{"formula": "1L Bi2Se3/CoSi2(110)", "xc": "r2SCAN+rVV10 with HSE06 band edges", "remark": "the sheet didn't stay whole; this method failed a lab check: a barrier's change between two contacts, against spectra", "n-type Schottky barrier height [eV]": -0.598, "p-type Schottky barrier height [eV]": 1.37}
{"formula": "tetragonal TiAl(101)/rhombohedral BiAlO3(11-20)", "xc": "r2SCAN+rVV10 with HSE06 band edges", "remark": "this method failed a lab check: a barrier's change between two metals on one substrate", "n-type Schottky barrier height [eV]": 0.70}
{"formula": "HfNi2Si2/AlGaN2(10-10) stack", "xc": "r2SCAN with HSE06 band edges", "remark": "this method failed its lab check", "n-type Schottky barrier height [eV]": 1.17, "p-type Schottky barrier height [eV]": 3.01}
{"formula": "monolayer PbI2 on Au(111)", "xc": "r2SCAN+rVV10 with HSE06 band edges", "remark": "this method failed a lab check: a barrier's change between two contacts, against spectra", "n-type Schottky barrier height [eV]": 0.144}
{"formula": "α-silicon nitride-structured Si3N4(10−10)/Ag(111) interface", "xc": "r2SCAN+rVV10 with HSE06 band edges", "n-type Schottky barrier height [eV]": 4.03}
{"formula": "GaN covered by a-Sc0.7Sr0.3O1.35", "xc": "r2SCAN with hybrid band edges", "remark": "a learned potential made the glass; this method failed a lab check: barrier for electrons", "conduction-band offset ΔE_c (barrier for electrons) [eV]": 1.862}
{"formula": "Cd on Cd2SeTe(001)", "xc": "r2SCAN with HSE06 band edges", "remark": "this method failed a lab check: a barrier's change between two contacts on one III–V crystal; this method failed a lab check: a barrier's change between two nitrides or other such compounds on Si or Ge", "n-type Schottky barrier height [eV]": -0.16}
{"formula": "hexagonal Zr3Al3C5(0001)/sillenite-type Bi12GeO20(110)", "xc": "r2SCAN+rVV10 with HSE06 band edges", "remark": "this method failed a lab check: a barrier's change between two metals on one substrate", "n-type Schottky barrier height [eV]": 1.16}
{"formula": "amorphous Ti0.9Nb0.1O2.05 on GaN", "xc": "r2SCAN with hybrid band edges", "remark": "a learned potential made the glass; this method failed a lab check: barrier for electrons", "conduction-band offset ΔE_c (barrier for electrons) [eV]": 0.786}
{"formula": "Pbcn Mo2C(010) on Pnma GdAlO3(110)", "xc": "r2SCAN+rVV10 with HSE06 band edges", "remark": "this method failed a lab check: a barrier's change between two metals on one substrate; 4f levels left out", "n-type Schottky barrier height [eV]": 2.24, "p-type Schottky barrier height [eV]": 4.60}
{"formula": "AlPO4(10−12)/Co(0001) interface", "xc": "r2SCAN+rVV10 with HSE06 band edges", "n-type Schottky barrier height [eV]": 3.22}
{"formula": "LaSe/4H-SiC(0001) stack", "xc": "r2SCAN with HSE06 band edges", "remark": "this method failed its lab check", "n-type Schottky barrier height [eV]": 1.36, "p-type Schottky barrier height [eV]": 1.78}
{"formula": "full-Heusler Co2MnGe(111)/rhombohedral Ge4As2Te7(0001)", "xc": "r2SCAN+rVV10 with HSE06 band edges", "remark": "this method failed a lab check: a barrier's change between two metals on one substrate", "n-type Schottky barrier height [eV]": -0.09}
{"formula": "MgO(001)/Ga(010) interface", "xc": "r2SCAN+rVV10 with HSE06 band edges", "n-type Schottky barrier height [eV]": 3.53}
{"formula": "Er2Pt on Ga2AsP(001)", "xc": "r2SCAN with HSE06 band edges", "remark": "this method failed its lab check; 4f levels left out", "n-type Schottky barrier height [eV]": 0.76}
{"formula": "P21/c Co2Al9(001) on F-43m SiC(100)", "xc": "r2SCAN+rVV10 with HSE06 band edges", "remark": "this method failed a lab check: a barrier's change between two metals on one substrate", "n-type Schottky barrier height [eV]": 1.05, "p-type Schottky barrier height [eV]": 1.18}
{"formula": "4H-SiC covered by a-Al0.6Nb0.4O1.9", "xc": "r2SCAN with hybrid band edges", "remark": "a learned potential made the glass; this method failed a lab check: barrier for electrons", "conduction-band offset ΔE_c (barrier for electrons) [eV]": -0.054}
{"formula": "Fm-3m HfN(100) on I-43d Bi4Si3O12(100)", "xc": "r2SCAN+rVV10 with HSE06 band edges", "remark": "this method failed a lab check: a barrier's change between two metals on one substrate", "n-type Schottky barrier height [eV]": 1.77}
{"formula": "body-centered cubic Nb(110)/orthorhombic CsPbBr3(010)", "xc": "r2SCAN+rVV10 with HSE06 band edges", "remark": "this method failed a lab check: a barrier's change between two metals on one substrate", "n-type Schottky barrier height [eV]": 0.65}
{"formula": "GaN covered by a-Sr0.7Sc0.3O1.15", "xc": "r2SCAN with hybrid band edges", "remark": "a learned potential made the glass; this method failed a lab check: barrier for electrons", "conduction-band offset ΔE_c (barrier for electrons) [eV]": 1.826}
{"formula": "Cmce Ga(001) on Fd-3m C(111)", "xc": "r2SCAN+rVV10 with HSE06 band edges", "remark": "this method failed a lab check: a barrier's change between two metals on one substrate", "n-type Schottky barrier height [eV]": 4.11, "p-type Schottky barrier height [eV]": 1.20}
{"formula": "amorphous Al0.9Sc0.1O1.5 on 4H-SiC", "xc": "r2SCAN with hybrid band edges", "remark": "a learned potential made the glass; this method failed a lab check: barrier for electrons", "conduction-band offset ΔE_c (barrier for electrons) [eV]": 1.259}
{"formula": "4H-SiC covered by a-Sc0.7La0.3O1.5", "xc": "r2SCAN with hybrid band edges", "remark": "a learned potential made the glass; this method failed a lab check: barrier for electrons", "conduction-band offset ΔE_c (barrier for electrons) [eV]": 0.402}
{"formula": "1L BiOBr/Cd(0001)", "xc": "r2SCAN+rVV10 with HSE06 band edges", "remark": "this method failed a lab check: a barrier's change between two contacts, against spectra", "n-type Schottky barrier height [eV]": -0.52}
{"formula": "AlPO4(10−12)/Pb(111) interface", "xc": "r2SCAN+rVV10 with HSE06 band edges", "n-type Schottky barrier height [eV]": 2.35}
{"formula": "GaN covered by a-Sr0.8Mg0.2O", "xc": "r2SCAN with hybrid band edges", "remark": "a learned potential made the glass; this method failed a lab check: barrier for electrons", "conduction-band offset ΔE_c (barrier for electrons) [eV]": 1.357}
{"formula": "SiGe3 covered by a-BaO", "xc": "r2SCAN with hybrid band edges", "remark": "a learned potential made the glass; this method failed its lab check", "conduction-band offset ΔE_c (barrier for electrons) [eV]": 1.579}
{"formula": "Nb3Ir on InGaP2(110)", "xc": "r2SCAN with HSE06 band edges", "remark": "this method failed its lab check", "n-type Schottky barrier height [eV]": 0.42}
{"formula": "rutile-type IrO2(100)/cubic PoO2(110)", "xc": "r2SCAN+rVV10 with HSE06 band edges", "remark": "this method failed a lab check: a barrier's change between two metals on one substrate", "n-type Schottky barrier height [eV]": 0.02}
{"formula": "Fe2P-type Pd2Si(10-10)/cubic K2O(110)", "xc": "r2SCAN+rVV10 with HSE06 band edges", "remark": "this method failed a lab check: a barrier's change between two metals on one substrate", "n-type Schottky barrier height [eV]": 2.12, "p-type Schottky barrier height [eV]": 1.10}
{"formula": "amorphous Dy0.7Ta0.3O1.31N0.33 on 4H-SiC", "xc": "r2SCAN with hybrid band edges", "remark": "a learned potential made the glass; this method failed a lab check: barrier for electrons; 4f levels left out", "conduction-band offset ΔE_c (barrier for electrons) [eV]": 0.235}
{"formula": "4H-SiC covered by a-Sr0.8Al0.2O1.1", "xc": "r2SCAN with hybrid band edges", "remark": "a learned potential made the glass; this method failed a lab check: barrier for electrons", "conduction-band offset ΔE_c (barrier for electrons) [eV]": -0.041}